Simulation summary

formula; space group; method; calculated least direct gap by G0W0 with spin-orbit coupling [eV]; calculated excess of the least direct gap over the band gap by G0W0 with spin-orbit coupling [eV]
Pb2CaO2Br2; C2/m; G₀W₀@r2SCAN (with r2SCAN's spin-orbit coupling added); 3.81; 0.07
rubidium indium sulfide (Rb4In2S5); P-1; G₀W₀@r2SCAN (with r2SCAN's spin-orbit coupling added); 3.99; 0.00